Simulation summary

[DFT-LDA] L12 PtNi3 [#221]: magnetic moment = 0.55 μB per atom [experiment: saturation moment per atom = 0.38 μB (Cu3Au type (L1_2), ordered, annealed, ordered; extrapolated to 0 K)]